Calculated properties

LDA run on cubic ZrTa3C4 (#221) finished: DOS near EF (about ±0.4 eV) = 0.302 states/eV per atom
SCAN run on BiSbAs2O10 (P-1), neutral O vacancy (site 3 of 5), 28-atom cell, from the pure elements (remark: doubtful: it includes the strain energy of another functional's geometry) finished: ΔEf = 0.7 eV
PBEsol run on TiNiSi2, (001)-oriented film, ~10 Å thick, indexed on the ordered crystal's axes, outermost Ti replaced by Hf finished: average nearest-neighbor distance = 2.352 Å, z_max − z_min of the atomic positions = 8.080 Å, distance from a substituent to the closest unsubstituted atom of the slab = 2.574 Å
PBEsol run on (100)-oriented tetragonal FeCoNi surface (#107), slab thickness = 4.9 Å finished: DOS near EF (about ±0.2 eV) = 1.228 states/eV per atom, spin polarisation in the vicinity of the Fermi level = -70.09 %, largest on-site spin moment = 2.809 Bohr magnetons